First-principles data

At the B2GP-PLYP-D3(BJ)//ωB97X-D3(BJ) level, the gas-phase dissociative electron attachment e⁻ + Mo(SiH3)F5 → Mo(SiH3)F4 + F⁻ (remark: not checked against measurements) shows a 0 K thermochemical threshold energy of 0.15 eV.
At the HSE06-D3(BJ)//r²SCAN+rVV10 level, tricarbonyl(trimethylenemethane)ruthenium adsorbed on a full inhibitor layer of butylphosphonic acid (bound by BuPO3H2 + OH* → PC4H10O3* + H2O; 5.6 per nm²) on Cu2O(100) with 5.6 bridging OH per 100 Å² (model for the native oxide on copper) (1.43 nm² cell) (remark: not checked against measurements) shows a molecular adsorption energy (negative if bound) of -0.38 eV.
According to DFT (PBEsol), the Σ21 (4-21)[11-2] symmetric tilt grain boundary in L12 Al3Sc (remark: not checked against measurements) has a work of separation per unit area of 2.35 J/m^2.
According to r²SCAN+rVV10, the Pd/o-ZrO2/Pd stack in short circuit ((001)-oriented Pca2_1 film, (111)-oriented metal) (8 cation planes thick, fcc Pd strained to fit the film, abrupt single-domain model, polarization counted from cubic fluorite) (remark: the same calculation in HSE06 missed its lab check; the electrode is strained by up to 5.9%) has a φ_Bn at the interface where P points from the electrode into the film of 2.28 eV, an E_C − E_F at the interface that the polarisation points towards of 2.62 eV, a hole barrier Φ_h at the interface with negative bound polarization charge of 2.12 eV and a p-type SBH (polarization into the interface) of 1.78 eV.
According to scalar-relativistic r²SCAN, an isolated system of one neutral gallium atom and one neutral tellurium atom (lowest electronic state found, spin-unrestricted) has a ⟨S²⟩(R = 0.8 Å) of 0.75, a ⟨S²⟩(R = 0.9 Å) of 0.75, a ⟨S²⟩(R = 1 Å) of 0.75, a ⟨S²⟩(R = 1.1 Å) of 0.75, a ⟨S²⟩(R = 1.2 Å) of 0.75 and a ⟨S²⟩(R = 1.3 Å) of 0.75.
According to r²SCAN-D4//ωB97X-D3(BJ), the gas-phase protolysis Mo(CH2CHCH2)Cp(CO)2 + HCOOH → Mo(HCOO)Cp(CO)2 + CH3CHCH2 (remark: the same calculation in ωB97M-V missed its lab check on activation energies; a lower saddle may exist) has an activation enthalpy at 298 K relative to the separated reactants on the singlet surface of 109.1 kJ/mol.
At the LAK on r²SCAN geometries level, an H atom (of a hydroxyl; nearest O at 0.981 and 1.95 Å; its O has Ga at 1.88 Å (which has 4 O), Zn at 2.04 Å (4 O)) at interstitial H (charge +1; as a hydroxyl; nearest metals Ga at 2.3 Å, Zn at 2.4 Å, Ga at 2.7 Å, Zn at 2.9 Å and Ga at 3.6 Å) in a-InGaZnO (In:Ga:Zn = 1:1:2) (remark: such values missed their lab check, which had only other elements; a learned potential made the glass) shows a C_Q (e²qQ/h) of ²H of 0.246 MHz and an asymmetry η_Q of the quadrupole coupling tensor of 0.13.
According to RPBE//r²SCAN+rVV10, initially bare wurtzite ZnO(10-10), after adsorbing 4.5 HCl per nm² (1.34 nm² cell) has a ΔE_vac vs. the unmodified surface (referenced to the potential deep in the slab) of 1.20 eV.